Calculated properties

* SiO2 on the polar faces of 4H-SiC (model 4), C atom (bonded to 3 Si at 1.78 to 1.79 Å; 2.1 Å from the defect's centre; 3.1 Å into the 4H-SiC from the interface at the C face (000-1) of 4H-SiC) at a Si vacancy (charge -3; spin moment 1 μB; 3.9 Å into the 4H-SiC from the interface at the C face (000-1) of 4H-SiC) in a stack: HSE06 hybrid DFT (remark: one small model of the interface) ground-state IAO charge of C -1.18 e